First-principles data

| formula | symmetry | case | method | remark | result |
|---|---|---|---|---|---|
| spinel CdSc₂Se₄ | - | self-trapped hole | r²SCAN+rVV10 | no self-trapped carrier was found | self-trapping energy 0.00 eV |
| CaSi(BO₃)₂ | R3̄, no. 148 | self-trapped hole | DFT-r2SCAN | - | self-trapping energy 0.94 eV; energy level above the valence band maximum 2.37 eV; energy cost of the lattice distortion 1.43 eV; hopping activation energy Ea 0.04 eV |